DFT results

1. Tl2K [P63/mmc]: DFT (r2SCAN) magnetization M 0.00 μ_B/atom
2. AlAgNa [Cmcm]: DFT (r2SCAN) magnetization M 0.00 μ_B/atom
3. P4S [Amm2]: HSE06+D3 magnetization M 0.00 μ_B/atom
4. BiBa3N [P63/mmc]: r2SCAN+rVV10 magnetization M 0.00 μ_B/atom
5. Be2NiCo [Fm-3m]: DFT-PBEsol magnetization M 0.00 μ_B/atom
6. KC8 [R3m]: r2SCAN+rVV10 magnetization M 0.00 μ_B/atom
7. NaZrO4B [Pnma]: DFT (r2SCAN) magnetization M 0.00 μ_B/atom
8. AgThSbO [P4/nmm]: DFT (r2SCAN) magnetization M 0.00 μ_B/atom
9. Zr3CuTe6 [P21/m]: DFT-PBEsol magnetization M 0.00 μ_B/atom
10. Zintl phase TlNa: DFT (r2SCAN) magnetization M 0.00 μ_B/atom
11. NbFePt2 [P4/mmm]: DFT (r2SCAN) magnetization M 0.00 μ_B/atom
12. GaNaH4 [Cmcm]: r2SCAN+rVV10 magnetization M 0.00 μ_B/atom
13. TlCoO2 [R-3m]: r2SCAN+U magnetization M 0.00 μ_B/atom
14. VS2 [Ibam]: DFT (r2SCAN) (remark: the magnetic order is undecided) magnetization M 0.00 μ_B/atom
15. HgIr2La3C2 [Pmmm]: r2SCAN+rVV10 magnetization M 0.00 μ_B/atom
16. HfKCsCl6 [F-43m]: DFT (r2SCAN) magnetization M 0.00 μ_B/atom
17. Zn2NCl [P21]: DFT (r2SCAN) magnetization M 0.00 μ_B/atom
18. CuSi2P3 [Cc]: r2SCAN+rVV10 magnetization M 0.00 μ_B/atom
19. Zr2SeS2 [C2/m]: DFT-PBEsol magnetization M 0.00 μ_B/atom
20. ZnAg2Cl6 [P1]: r2SCAN+rVV10 magnetization M 0.00 μ_B/atom
21. Ac2SrS2F4 [I4/mmm]: r2SCAN+rVV10 magnetization M 0.00 μ_B/atom
22. InTl5Sr2 [Amm2]: DFT-PBEsol magnetization M 0.00 μ_B/atom
23. MgNaF3 [I4/mcm]: DFT (r2SCAN) magnetization M 0.00 μ_B/atom
24. Bi2Th [P4/nmm]: DFT (r2SCAN) magnetization M 0.00 μ_B/atom